Calculated properties

With PET-OMAD-S (machine-learned potential), we obtain for neutral palladium on the silver site (Pd_Ag) in tetragonal AgAlPdPt in P4mm, No. 99 (32-atom cell, from the pure elements) a formation energy of 0.02 eV.
With rVV10, we obtain for a neutral tellurium vacancy (V_Te) (site 4 of 5) in rhombohedral InSb3SeTe5 in R3m, No. 160 (40-atom cell, from the pure elements) a formation energy of 1.38 eV.
With DFT (r2SCAN), we obtain for a neutral hydrogen vacancy (V_H) (1-fold site) in tetragonal H5MnRb3 in I4/mcm, No. 140 (36-atom cell, from the pure elements) (remark: not the ground state; doubtful: the run may have ended in a false, metastable or unconverged electronic or spin state) a formation energy of 1.30 eV.
Calculations on a neutral scandium interstitial (Sc_i) in rhombohedral I12NiSc7 in R-3, No. 148 (40-atom cell, from the pure elements) with DFT (r2SCAN) yield a formation energy of 1.24 eV.